Formula, Space group, System, measured, Method, Result
Al2TiSi, I4/mmm, -, -, GGA-PBEsol, lowest zone-center optical phonon frequency (negative if imaginary) 197.9 cm^-1; phonon-induced electrical resistivity parallel to the basal plane at room temperature 32.56 micro-ohm cm; e-ph resistivity at room temperature (I ∥ c) 26.26 micro-ohm cm; electron-phonon coupling strength λ 0.401; electron mean free path λ (300 K) 5.470 nm
Al3PAs2, P3m1, +1.6% biaxial strain in the (0001) plane, -, PET-OMat-S+D3(BJ) (machine-learned potential), average volume per atom 22.4 Å³/atom
InYGe2O7, C2, +1% biaxial strain in the (001) plane, -, r²SCAN+rVV10+SOC, calculated energy band gap 3.56 eV
Ru, R-3m, -, -, rev-vdW-DF2, electronic DOS in a window of about ±0.2 eV centered on the Fermi energy 0.892 states/eV per atom; Fermi-surface average of vF 5.403 10⁵ m/s
RbAuC2, P4/mmm, -1.5% uniaxial strain along [001], -, r²SCAN, cell length a 4.494 angstrom; c 5.113 angstrom; ρ 4.928 g cm⁻³; ⟨dNN⟩ 1.910 angstrom; shortest C–neighbor distance in the first coordination shell 1.232 angstrom; d_max from C to its first coordination shell 1.232 angstrom
Sr3InO, Pm-3m, -1% biaxial strain in the (001) plane, -, HSE03, electronic DOS in a window of about ±0.2 eV centered on the Fermi energy 0.735 states/eV per atom; total energy per atom referenced to zero strain 0.777 meV/atom; average in-plane stress (tensile positive) -0.424 GPa
NaAg2BiCl6, R3, -, -, PET-OMat-S (machine-learned potential), single-crystal elastic constant C44 4.88 GPa; highest Gamma-point phonon wavenumber of the calculated cell 240.9 cm^-1; ν (Hill average) 0.400; longitudinal acoustic velocity (polycrystalline average) 2.827 km/s; transverse acoustic velocity vT in polycrystalline form 1.156 km/s; elastic-constant Debye temperature TD 129.7 K
In2S3, R-3, -, "In2S3 (β, I41/amd): band gap 2.0 eV", TASK, calculated energy band gap 1.64 eV
CdKCl2Br, P4/mmm, -, -, r²SCANh, calculated energy band gap 2.84 eV
Zn2CaSr3N3Cl3, Cm, -, -, GGA-PBEsol, average electron effective mass 0.29 m₀
Cd2Mg2STe3, Pmm2, -, -, r²SCAN+D4+SOC, average volume per atom 31.2 Å³/atom
Au2Nb3, I4/mmm, +1.2% biaxial strain in the (001) plane, -, LDA, electronic DOS in a window of about ±0.2 eV centered on the Fermi energy 0.662 states/eV per atom; total energy per atom referenced to zero strain 4.508 meV/atom; average in-plane stress (tensile positive) 3.649 GPa